Calculated properties

* tetragonal cadmium indate (space group #141), Li dopant on an In site, 1 in 8: HSE (remark: doubtful: the cell isn't fully relaxed) computed width of the largest electronic gap close to EF 1.375 eV, computed energy gap between occupied and unoccupied states 0.360 eV, net μ_spin per cell 2 μ_B, largest local spin magnetic moment μ_spin 0.790 μ_B
* α-tellurium dioxide (space group #92), Ir dopant on a Te site, 1 in 8: r²SCAN substitution energy 2.74 eV
* trigonal Li2TeF6 (space group #162): r²SCAN hole effective mass mh* harmonically averaged over directions 1.416 m_e, Voigt–Reuss–Hill shear modulus 34.87 GPa, isotropic Young's modulus in the Voigt–Reuss–Hill (VRH) scheme 88.06 GPa, elastic stiffness constant C11 98.85 GPa, elastic stiffness constant C12 34.19 GPa
* InGa3AlP5 (space group Imm2), (100) surface, 3.9 Å film: HSE valence band maximum below the vacuum level 5.88 eV
* monoclinic Ge2Si3C3 (space group #6), neutral vacant Ge site (site 1 of 2), 32-atom cell: r²SCAN electronic density of states near the Fermi level (within about 0.4 eV) 0.133 states/eV per atom
* tetragonal MoNi2Al intermetallic (space group #123): MS-B86bl electronic density of states near the Fermi level (within about 0.2 eV) 0.793 states/eV per atom, mean Fermi velocity ⟨vF⟩ 3.881 10⁵ m/s
* MoCu3Se4 (space group P-43m): HSE electronic density of states near the Fermi level (within about 0.4 eV) 0.562 states/eV per atom
* cubic cerium nitride (110) surface (space group #225), 3.5 Å film: r²SCAN E_surf 1.34 J/m²
* trigonal Fe7Co2 intermetallic (space group #164): r²SCAN electronic density of states near the Fermi level (within about 0.4 eV) 0.506 states/eV per atom, spin polarisation of the electronic states near the Fermi level -44.07 %, largest local spin magnetic moment μ_spin 2.894 μ_B
* M-type gadolinium tantalate (110) surface, 9.6 Å film: GGA-PBEsol valence band maximum below the vacuum level 5.26 eV
* monoclinic Li2HgHF6 (100) surface (space group #12), 8.4 Å film: GGA-PBEsol electronic density of states near the Fermi level (within about 0.2 eV) 0.366 states/eV per atom
* CaSb (space group P63/mmc), (10-10) surface, 8.2 Å film: PET-MAD-S 1.6 (machine-learned potential) (remark: doubtful: the cells may differ in a second way, such as a distortion that only some of them made, so their differences needn't come from the stated change) E_surf 0.57 J/m²
* orthorhombic SrYAgSSe2 (110) surface (space group #63), 3.9 Å film: HSE ⟨dNN⟩ 2.634 Å, slab thickness between the outermost nuclei 3.811 Å, minimum interatomic distance 2.573 Å
* trirutile-type lithium hexafluorotitanate, O dopant on a F site (site 1 of 2), 8.33% O: HSE computed width of the largest electronic gap close to EF 3.366 eV, computed energy gap between occupied and unoccupied states 3.366 eV, net μ_spin per cell 1 μ_B, largest local spin magnetic moment μ_spin 0.754 μ_B
* Cu2ZnSnS4 (space group I-4), Cr substituting for Zn, 1 in 4: r²SCAN cell parameter a 5.415 Å, c-axis length 10.86 Å, ⟨dNN⟩ (dopant site, 4-fold coordination) 2.377 Å, relative change in volume per atom 0.394 %
* monoclinic cadmium mercury zinc sulfide CdHg4ZnS6 (space group #8), neutral Cu in an interstitial position, 36-atom cell, from the pure elements: HSE (remark: doubtful: it includes the strain energy of another functional's geometry) ΔEf 1.72 eV